Computed values

r2SCAN predicts that the Σ51 (117)[1-10] symmetric tilt grain boundary in diamond-cubic Si (remark: not checked against measurements; may depend on the cell's size) has a work of separation from the relaxed surface energies of the pristine crystal of 2.80 J/m².
ωB97M-V/SMD//B3LYP-D4 predicts that the neutral hydrolysis of the Si-O bond in the silicon oxynitride cluster model Si(OSiH3)2(NH2)-OSiH3 in water (associative reaction in pure water with 3 more waters included explicitly) (remark: this method missed its lab check) has an activation free energy at 25 °C (largest rise from the reactants or any earlier minimum) of 83.4 kJ mol⁻¹ and a per-bond log10 TST rate (rate in s⁻¹) in water alone at T = 25 °C of -1.8.
LDA gives t-phase (P42/nmc) HfO2 with an uncompensated O-vacancy concentration of 1.56% of O sites (in its most stable orientation for a coherent match to the (001) plane of the polar polymorph under 0% biaxial strain, Hf32O63 supercell) (remark: not checked against measurements) a calculated band gap (counting any defect levels) of 1.56 eV.
PBEsol gives ZrO2 (polar orthorhombic Pca2₁) doped with Sb on 12.5% of the cation sublattice and charge-balanced by vacancies on 3.12% of O sites (stress-free, Zr28Sb4O62 SQS supercell, one configuration) (remark: not checked against measurements) a direction-averaged optical permittivity of 5.75.
harmonic transition-state theory on rev-vdW-DF2 gives the reaction Ru(C2H5)(Cp)* → Ru(C2H5)* + (Cp)* on Ru(10-11) (remark: this method missed its lab check on barriers; the barrier may be far too high, as the path may not begin at the reactant's lowest pose) a log10 k_f(200 °C) in s⁻¹ of 4.9, a log10 k_f(300 °C) in s⁻¹ of 6.2, a log10 k_f(400 °C) in s⁻¹ of 7.1 and a log10 of the site-normalized backward rate constant in s⁻¹ at unit coverages, 300 °C of -0.1.
LAK on r²SCAN geometries gives the monoclinic β polymorph of Ga2O3 (C2/m) with O-site Cl doping (site fraction 2.78%, dopant density 1.6×10²¹/cm³) (periodically repeated neutral dopants, site with 3 Ga neighbors (1 tetrahedrally coordinated), r2SCAN lattice constants of the pristine host, site symmetry m, no SOC) (remark: not checked against measurements) an E_F − E_C of 1.332 eV.
ωB97M-V//ωB97X-D3(BJ) predicts that the gas-phase dissociation IrO2H⁺ → IrO2⁺ + H (remark: not checked against measurements) has a fragmentation energy at 0 K of 3.09 eV.
ωB97M-V/SMD//B3LYP-D4 predicts that the oxidation of the Si–Si bond in the silicon cluster model Si(SiH3)F2-SiH3 by ClO⁻ in aqueous solution (1 M etchant, +3 explicit H2O, multi-step oxidation) (remark: this method missed its lab check; rough, as its top isn't a saddle) has a Gibbs free energy of activation ΔG‡ at 25 °C for the greatest climb from the reactants or any previously reached minimum (whether or not on the path) of 44.1 kJ mol⁻¹, a log10 of the per-bond transition state theory rate in s⁻¹ at 25 °C in 1 M etchant of 5.1 and a per-bond log_10(k_TST/L mol⁻¹ s⁻¹) at 25 °C in the dilute limit of 6.5.
r²SCAN+rVV10//rev-vdW-DF2 predicts that OH adlayer on the Ni/Si-terminated NiSi(111) surface (in-plane cell area 1.16 nm²) (remark: not checked against measurements; the surface itself rearranges; lies above a mixture of thinner and denser layers in rev-vdW-DF2; may be far too high, as forms that rebuild the surface were set aside) has a mean reaction energy per adsorbate for forming the adlayer from H2O(g) and H2(g), at 13.0 nm⁻² of -0.95 eV.
transition-state theory on optB88-vdW//r²SCAN+rVV10 predicts that the reaction O-H* + WCl5 → O-WCl4* + HCl on amorphous Al2O3 with 7.2 OH per nm² (1.11 nm² cell, gas at 10 Pa) (remark: not checked against measurements; one patch of a glass that a learned potential made; the slab has a lower form; with estimated vibrations) has a k_B T² d ln k_des/dT for the gaseous product at 250 °C of 0.33 eV and a log10 of the first-order rate constant for desorption of the gaseous product in s⁻¹ at 250 °C of 12.7.
one-shot HSE06 on r²SCAN+rVV10 orbitals and geometries gives an antipolar Pbca ZrO2 (201) slab in vacuum (7 cation layers) (10.1 x 5.3 x 5.1 Å reference cell for hkl, uncovered surfaces) (remark: not checked against measurements; the k-mesh can miss a band edge) a VBM depth below the mean vacuum level of the two faces of 6.78 eV, a χ (mean of both faces) of 1.49 eV and a calculated band gap (counting any surface states) of 5.29 eV.
PBE0-D3(BJ) predicts that gaseous BMe3(PH3) has a permanent dipole moment of 3.33 D, an ε_HOMO of -7.82 eV, a calculated H-L gap of 7.32 eV, a ZPE of 372.5 kJ mol⁻¹, a standard molar entropy at 298 K of 366 J/(mol K) and a harmonic wavenumber of the strongest infrared band of 959 1/cm.
transition-state theory on r²SCAN-D4//PBE0-D3(BJ) with Lindemann falloff predicts that the gas-phase reaction Si(CH3)3(OCH(CH2N(CH3)2)(CH3)) → CH3CHCHN(CH3)CH3 + Si(CH3)3(OH) (remark: the same calculation in ωB97M-V missed its lab check on main-group rates) has a log10 of the rate constant in s⁻¹ at 300 °C in 100 Pa of N2 of -7.8.
LAK on r²SCAN geometries gives a Ga atom (bonded to 4 O at 1.83 to 1.89 Å) (the 3rd highest in coupling of 3 such) in amorphous In-Ga-Zn oxide (In:Ga:Zn = 1:4:1) (defect-free, quenched sample 2) (remark: such values missed their lab check; a learned potential made the glass) a ⁷¹Ga quadrupolar coupling constant C_Q of -5.4 MHz.
RPBE//rev-vdW-DF2 gives the conversion of adsorbed CH2CHCH and adsorbed oxygen into adsorbed CH2CHC and adsorbed OH on Ir(111) (remark: not checked against measurements) a reaction energy with each species adsorbed separately of 0.03 eV.
PBEsol gives B-doped wurtzite AlN with B on 4.17% of cation sites (stress-free, Al46B2N48 SQS supercell, one configuration) (remark: the same calculation in r2SCAN+rVV10 missed its lab check) a kt² of 7.1 %.
r²SCAN + transition-state theory predicts that interstitial H in amorphous Ga-Zn-O with an Ga/Zn atomic ratio of 1/2 (number of atoms: 156, sample index: 5) (remark: a learned potential made the glass; the activation energy is too high, to judge by measurements) has a log10 D_eff [cm²/s] (T = 100 °C, E_F = CBM, trapping at q = -1) of -19.5, a log10 D_eff [cm²/s] (T = 200 °C, E_F = CBM, trapping at q = -1) of -15.9, a log10 D_eff [cm²/s] (T = 300 °C, E_F = CBM, trapping at q = -1) of -13.5 and a log10 D_eff [cm²/s] (T = 400 °C, E_F = CBM, trapping at q = -1) of -11.7.
r²SCAN+rVV10 predicts that an N atom (in C9H17N2Zr; bonded to 2 C and Zr; accepting an H bond from N; one of 2 alike) of the adsorbed product of the step N-H* + ZrCp(NMe2)3 → N-Zr(C5H5)(NMe2)2* + HNMe2 on β-Si3N4(0001) with 6.0 NH2 and 6.0 NH per nm² (coverage 0.67 per nm²) (remark: the product may have lower forms) has a d_N-C of 1.45 Å, a d_N-Zr of 2.10 Å, a length of the hydrogen bond accepted from nitrogen, measured between H and the acceptor of 2.36 Å and a height relative to the topmost heavy atom of the surface before adsorption of 2.6 Å.
B2GP-PLYP-D3(BJ)//ωB97X-D3(BJ) gives the gas-phase dissociative electron attachment e⁻ + aniline → Ph⁻ + NH2 (remark: not checked against measurements) an E_th (thermochemical, 0 K) of 3.35 eV.
ωB97M-V/C-PCM//B3LYP-D4 with no outer waters gives the aqueous equilibrium [ZrF6]²⁻ + F⁻ ⇌ [ZrF7]³⁻ (remark: the same calculation in ωB97M-V/SMD missed its lab check) a log10 of the stability constant at 25 °C of -3.9.
ωB97M-V//ωB97X-D3(BJ) predicts that the gas-phase dissociative electron attachment e⁻ + Te(tBu) → Te⁻ + tBu (remark: not checked against measurements) has an E_th (thermochemical, 0 K) of 0.08 eV.
rev-vdW-DF2 with spin-orbit coupling gives a 4-layer MoSe2 nanosheet with mixed stacking (AbA BcB CbC BaB) (bottom-up stacking notation, uppercase anions) (remark: not checked against measurements) a calculated band gap of 0.92 eV.
r2SCAN predicts that an In atom (bonded to 5 O; to 6 O without the defect; 2.22 Å from the defect) at an O vacancy (charge +2; the missing O was bonded to 2 In and 1 Zn; nearest metals In at 2.2 Å, In at 2.4 Å, Zn at 2.6 Å, Zn at 3.7 Å and Zn at 3.7 Å) in low-density amorphous InGaZnO4 (5.53 g/cm³) (remark: such values missed their lab check, which had only other elements; a learned potential made the glass) has a ¹¹⁵In NQCC (C_Q) of -269 MHz and an EFG tensor asymmetry of 0.59.
HSE06 gives calcium at the hafnium position (CaHf) in baddeleyite-type hafnium(IV) oxide (most stable geometry for each charge state) (remark: a doubtful state; not checked against measurements) a ΔE_f (q = 0) at a hydrostatic volume change ΔV/V_0 = -1.5% of 118 meV, a ΔE_f (q = 0) at a hydrostatic volume change ΔV/V_0 = +1.5% of -115 meV, a change in defect formation energy at -2% biaxial strain in the (001) plane for charge state 0 of 280 meV, a change in defect formation energy at +2% biaxial strain in the (001) plane for charge state 0 of -318 meV, a ΔE_f (q = 0) at -1% strain under uniaxial stress along [100] of 54 meV and a ΔE_f (q = 0) at +1% strain under uniaxial stress along [100] of -63 meV.
PBEsol predicts that polar orthorhombic (Pca21) HfO2 with V on 3.12% of the cation sites and N on 1.56% of the anion sites (stress-free, one quasi-random Hf31VO63N cell) (remark: not checked against measurements) has a direction-averaged optical permittivity of 5.27.
LAK on r²SCAN geometries predicts that the P6₃mc phase of ZnO with 1.39% of its zinc atoms replaced by indium (5.9×10²⁰ cm⁻³) (regularly spaced neutral dopants, constrained to the pristine r2SCAN cell, no SO coupling) (remark: the same calculation in HSE06 missed its lab check) has a calculated change in E_g with doping (host-like valence edge to host-like conduction edge) of -0.065 eV.
r²SCAN + one-dimensional multiphonon theory with HSE06 coupling predicts that an interstitial hydrogen atom (H_i) in A-type lanthanum sesquioxide (net magnetization 0 μB (q = +1), 1 μB (q = 0)) (remark: one charge is never the lowest (negative U); from an extrapolated curve; near or past the s-wave limit, so it only shows fast capture; such values missed their lab check badly, and real capture can be far faster) has an electron capture cross-section σ_n at 300 K via direct multiphonon emission, defect charge q = +1 before capture of 7.2e-15 cm².
rev-vdW-DF2 on r²SCAN+rVV10 geometries predicts that one platinum atom on a free-standing, defect-free graphene sheet (remark: the same calculation in r2SCAN+rVV10 missed its lab check) has a binding strength at the deepest site, measured from the isolated atom (positive if bound) of 1.86 eV and a transition-state energy relative to the isolated atom, for passage through the sheet of 6.80 eV.
r²SCAN with HSE06 band edges + a polaron self-interaction correction gives Na on Mg's site in MgO (Fm-3m) (in the growth that favours it most, with chemical potentials relative to the elements of -1.48 eV for Na and -4.85 eV for Mg) (remark: not checked against measurements) a formation energy E_f of the defect with charge 0 for a Fermi level at the top of the valence band of 1.44 eV.
LAK on r²SCAN geometries gives InGaZnO4 (R3m) with Nb on 6.25% of the Ga sites (7.7×10²⁰ cm⁻³) (crystal with Ga and Zn in separate layers, periodic array of neutral dopants, at the undoped r2SCAN lattice, site symmetry m, no spin-orbit coupling) (remark: the same calculation in HSE06 missed its lab check; another form is close in energy, and other methods may prefer it) an optical band gap widening of the undoped host with the same number of electrons in the rigid-band model of 0.979 eV, an electron optical mass (pristine host, rigid-band model, same carrier concentration) of 0.394 mₑ and a rigid-band unscreened plasma energy of the pristine host at equal electron density of 1.64 eV.
transition-state theory on optB88-vdW//r²SCAN+rVV10 (no better than guessing on published processes) gives the initial uptake of HfCl4 after the inhibitor acetic acid (100 Pa; a full layer wherever it stays) on bare copper(111) versus amorphous Al2O3, OH coverage 7.2 nm⁻² (precursor partial pressure 10 Pa) (remark: r2SCAN+rVV10 missed its lab check on sticking probabilities; first steps on ideal surfaces, not a film's selectivity; one patch of a glass that a learned potential made; the slab has a lower form; this approach missed its lab check on selectivity; uptake on Al2O3 is rough; uptake on Cu(111) is rough) a log10(R_Cu(111)/R_Al2O3) for uptake at 150 °C of 0.0.
r²SCAN+rVV10 predicts that a substrate-free Hf0.5Zr0.5O2 film 5 cation layers thick, cut parallel to the (101) plane of the tetragonal P42/nmc crystal (planes indexed in a 3.6 × 3.6 × 5.2 Å lattice, alternating hafnium and zirconium planes, 2 F replacing oxygen at each of 2 site(s) per 45 Å² per face) (remark: not checked against measurements) has a cation interlayer relaxation Δd_1,2 vs. bulk (counted from the higher-E_vac surface) of 3.0 %, a cation interlayer relaxation Δd_2,3 vs. bulk (counted from the higher-E_vac surface) of 1.2 %, a cation interlayer relaxation Δd_3,4 vs. bulk (counted from the higher-E_vac surface) of 1.2 % and a cation interlayer relaxation Δd_4,5 vs. bulk (counted from the higher-E_vac surface) of 2.5 %.